{"formula": "ZnSe (space group F-43m) doped with 6.9×10²⁰ cm⁻³ As occupying 3.12% of the Se sublattice", "case": "non-SOC calculation, ordered array of neutral impurities, host at its undoped r2SCAN lattice constants", "xc": "TASK on r2SCAN geometries", "remark": "not checked against measurements", "penetration of the Fermi level into the valence band of the impurity-free host with as many holes in a uniform negative background [eV]": 0.145}
{"formula": "Tl-substituted Si3Ge (P-4m2, 6.25% of Ge atoms replaced, dopant density 7.5×10²⁰ cm⁻³)", "case": "ordered alloy, periodic dopants in charge state q = 0, undoped lattice parameters from r2SCAN, w/o SOC", "xc": "HSE06 on r2SCAN geometries", "remark": "not checked against measurements", "EV − EF [eV]": 0.261, "depth of EF below the CB edge [eV]": 0.967}
{"formula": "Mo-site-doped 2H-MoS2 (P63/mmc) with an atomic ratio Ta/(Mo + Ta) of 3.12% (5.8×10²⁰ cm⁻³)", "case": "bulk layered compound, periodic impurities in the neutral charge state, lattice vectors from r2SCAN+rVV10 before doping, SOC off", "xc": "LAK on r2SCAN+rVV10 geometries", "remark": "not checked against measurements", "penetration of the Fermi level into the valence band of the impurity-free host with as many holes in a uniform negative background [eV]": 0.323}
{"formula": "SiGe (space group F-43m) doped with 3.7×10²⁰ cm⁻³ Zn occupying 1.56% of the Ge sublattice", "case": "ordered alloy, periodic dopants in charge state q = 0, undoped lattice parameters from r2SCAN, w/o SOC", "xc": "TASK on r2SCAN geometries", "remark": "not checked against measurements", "EV − EF [eV]": 0.266, "depth of EF below the CB edge [eV]": 1.226}
{"formula": "GaSb (F-43m) with Zn on 1.56% of the Ga sites (2.7×10²⁰ cm⁻³)", "case": "periodic array of neutral dopants, at the undoped r2SCAN+rVV10 lattice, no spin-orbit coupling", "xc": "LAK on r2SCAN geometries", "remark": "not checked against measurements", "penetration of the Fermi level into the valence band of the impurity-free host with as many holes in a uniform negative background [eV]": 0.164}
{"formula": "γ-InSe (R3m) with P on 6.25% of the Se sites (1.1×10²¹ cm⁻³)", "case": "bulk layered crystal, periodic array of neutral dopants, site beside 3 In (in its layer's lower half, along z), at the undoped r2SCAN+rVV10 lattice, site symmetry 3m, no spin-orbit coupling", "xc": "HSE06 on r2SCAN+rVV10 geometries", "remark": "not checked against measurements; another form is close in energy, and other methods may prefer it", "Fermi level position below the VBM in a rigid-band model of the undoped host with the same number of holes [eV]": 0.481, "DOS at the Fermi level in the rigid-band approximation (undoped host, same hole density) [per eV per cm³]": 3.9e+21}
{"formula": "InSb (space group F-43m) doped with 2.3×10²⁰ cm⁻³ Si occupying 1.56% of the Sb sublattice", "case": "neutral dopants in a periodic supercell, lattice constants fixed at the undoped r2SCAN+rVV10 values, without SOC", "xc": "DFT-r2SCAN", "remark": "not checked against measurements", "EV − EF [eV]": 0.126, "depth of EF below the CB edge [eV]": 0.230}
{"formula": "CdTe (space group F-43m) doped with 9.0×10²⁰ cm⁻³ Cu occupying 6.25% of the Cd sublattice", "case": "neutral dopants in a periodic supercell, lattice constants fixed at the undoped r2SCAN+rVV10 values, without SOC", "xc": "HSE06 on r2SCAN geometries", "remark": "not checked against measurements", "Fermi level position below the VBM in a rigid-band model of the undoped host with the same number of holes [eV]": 0.206, "DOS at the Fermi level in the rigid-band approximation (undoped host, same hole density) [per eV per cm³]": 6.9e+21}
{"formula": "AlAs (space group F-43m) doped with 3.4×10²⁰ cm⁻³ C occupying 1.56% of the As sublattice", "case": "non-SOC calculation, ordered array of neutral impurities, host at its undoped r2SCAN lattice constants", "xc": "LAK on r2SCAN geometries", "remark": "not checked against measurements", "Fermi level position below the VBM in a rigid-band model of the undoped host with the same number of holes [eV]": 0.092, "DOS at the Fermi level in the rigid-band approximation (undoped host, same hole density) [per eV per cm³]": 5.5e+21}
{"formula": "Si3Ge (space group P-4m2) with 12.5% of the Ge atoms replaced by Tl (1.5×10²¹ cm⁻³)", "case": "ordered alloy, periodic dopants in charge state q = 0, undoped lattice parameters from r2SCAN, w/o SOC", "xc": "DFT-r2SCAN", "remark": "not checked against measurements", "EV − EF [eV]": 0.402, "depth of EF below the CB edge [eV]": 0.674}
{"formula": "GaSb (space group F-43m) doped with 2.7×10²⁰ cm⁻³ Be occupying 1.56% of the Ga sublattice", "case": "neutral dopants in a periodic supercell, lattice constants fixed at the undoped r2SCAN+rVV10 values, without SOC", "xc": "TASK on r2SCAN geometries", "remark": "not checked against measurements", "EV − EF [eV]": 0.174, "depth of EF below the CB edge [eV]": 1.082}
{"formula": "Hg-doped GaAs (F-43m, 6.25% of Ga sites substituted, 1.4×10²¹ cm⁻³)", "case": "non-SOC calculation, ordered array of neutral impurities, host at its undoped r2SCAN lattice constants", "xc": "DFT-r2SCAN", "remark": "not checked against measurements", "EV − EF [eV]": 0.301, "depth of EF below the CB edge [eV]": 1.087}